First-principles data

clean Si(111)-2×2 with adatoms, band of the Si-C stretch of CH3 bonded to Si (mixed with the wag of SiH2 bonded to C and Si; one mode per cell) at the reacting site after the step SiH3CH3(g) → SiH2CH3* + H* (at an adatom and the nearest rest atom (bare Si and bare Si)), 1.5 nm² cell
functional: rev-vdW-DF2
remark: not checked against measurements; the product may have lower forms
IIR per cell (E ⊥ surface): 10 km/mol

adsorbate-free β-Si3N4(0001) surface, band of the C-H stretch of CH3 bonded to C (the highest in wavenumber of 3 such; one mode per cell) at the reacting site after the step Hf(NEtMe)4 → Hf(NEtMe)3* + NEtMe*, A_cell = 1.5 nm²
functional: r2SCAN+rVV10
remark: not checked against measurements; the product may have lower forms
IIR per cell (E ⊥ surface): 0.0 km/mol

H-terminated Ge(110) (apart from the reaction site), band of the bend of GeH bonded to three Ge (4 modes per cell) at the reacting site before the step Si2H6(g) → Si2H5* + H* (at two bonded surface atoms (bare Ge and bare Ge)), A_cell = 1.4 nm²
functional: rev-vdW-DF2
remark: not checked against measurements
IIR per cell (E ⊥ surface): 3.4 km/mol

Q³ α-cristobalite SiO2(101) surface (4.9 SiOH nm⁻²), band of the bend of OH bonded to Si (the higher in wavenumber of 2 such; one mode per cell) at the reacting site after the step O-H* + SiH3(NiPr2) → O-SiH3* + HNiPr2, A_cell = 1.6 nm²
functional: DFT (PBEsol)
remark: not checked against measurements; the product may have lower forms; less sure, as it couples to atoms that were held; rough, from few k-points
integrated IR absorption intensity per cell, summed over both in-plane polarisations: 39 km/mol